First-principles data

Calculations on LaCu₄Sn₂ [I4/mcm] with DFT (PBEsol) yield a lowest optical-branch frequency at the BZ center (negative for an imaginary mode) of 64.00 1/cm.

With DFT (PBEsol), we obtain for GaP [R3̄m] (strained +4.5% in shear between [112̄0] and [11̄00]) a lowest optical-branch frequency at the BZ center (negative for an imaginary mode) of 68.18 1/cm.

Calculations on Hg₃Zn₃Se₅Te [P3m1] with SevenNet-0 (machine-learned potential) yield a lowest optical-branch frequency at the BZ center (negative for an imaginary mode) of 16.85 1/cm.

Calculations on AuPd₂AgSn₂ [P3m1] with hybrid DFT (HSE06) yield a lowest optical-branch frequency at the BZ center (negative for an imaginary mode) of 47.10 1/cm.